DFT results

formula  space group  method  density of states N(E) averaged over approximately EF ± 0.2 eV [states/eV per atom]
intermetallic Ca2Ir2In  P4/mbm  r²SCAN+SOC  0.292